DFT results

At the r2SCAN+rVV10//rev-vdW-DF2 level, the reaction Ni(Me-amd)2* → Ni(Me-amd)* + Me-amd* on Al/Ni-terminated NiAl(110) precovered with 2.4 Me-amd per nm² (1.64 nm² cell, Me-amd: N,N'-dimethylacetamidinate) (remark: the same calculation in rev-vdW-DF2 missed its lab check on clean surfaces' barriers; the barrier may be far too high, as the path may not begin at the reactant's lowest pose; the saddle has no imaginary mode on a rigid slab; any barrier to entering the layer is left out) shows an energy of the transition state relative to the gas-phase reactant of -1.32 eV. At the RPBE//rev-vdW-DF2 level, the decomposition of (CH3)3CNH2* to (CH3)3CNH* + H* on the (110) surface of molybdenum precovered with ethylbenzene at 1.7 molecules per square nanometer (1.75 nm² cell, PhEt: ethylbenzene) (remark: the barrier may be too high, as the path starts above the reactants' lowest state; the layer rearranges into a higher form than its reference, and a lower one may exist; the search may have missed a lower arrangement of the layer; any barrier to entering the layer is left out) shows an energy of the transition state relative to the gas-phase reactant of 1.28 eV.